Computed values

Within DFT-LDA, CaZnGe [P63/mmc] is found to have a ΔH$_{f}$ of -0.60 eV atom⁻¹.
Within DFT-LDA, MgHgSi2As3P [P1] (remark: doubtful: it includes the strain energy of another functional's geometry) is found to have a ΔH$_{f}$ of -0.19 eV atom⁻¹.
MgPtPdAu [No. 47] was studied in rMS-RPBEl, where its ΔH$_{f}$ equals -0.55 eV atom⁻¹.
Within r2SCAN meta-GGA, Ge2SSeTe2 [C2] (remark: doubtful: it includes the strain energy of another functional's geometry) is found to have a ΔH$_{f}$ of -0.17 eV atom⁻¹.
Within vdW-DF-cx, TaWMoN3 [R3] (remark: doubtful: it includes the strain energy of another functional's geometry) is found to have a ΔH$_{f}$ of -0.76 eV atom⁻¹.
Within r2SCAN meta-GGA, Rb$_{2}$TeBr$_{4}$ [No. 139] is found to have a ΔH$_{f}$ of -1.41 eV atom⁻¹.
Within revTPSS, YCu$_{3}$Sb$_{2}$ [No. 164] (remark: doubtful: it includes the strain energy of another functional's geometry) is found to have a ΔH$_{f}$ of -0.35 eV atom⁻¹.
CaPdH$_{2}$ [No. 166] was studied in vdW-DF-cx, where its ΔH$_{f}$ equals -0.53 eV atom⁻¹.
Within BEEF-vdW, CdSnO3 [R3c] is found to have a ΔH$_{f}$ of -1.44 eV atom⁻¹.
Within TM, SrCu$_{4}$P$_{2}$ [No. 166] is found to have a ΔH$_{f}$ of -0.43 eV atom⁻¹.
Within rMS-RPBEl, LaRuC$_{2}$ [No. 63] (remark: doubtful: it includes the strain energy of another functional's geometry) is found to have a ΔH$_{f}$ of -0.21 eV atom⁻¹.
ordered Ba$_{0.5}$Sr$_{0.5}$O [No. 123] was studied in DFT (PBEsol), where its ΔH$_{f}$ equals -2.66 eV atom⁻¹.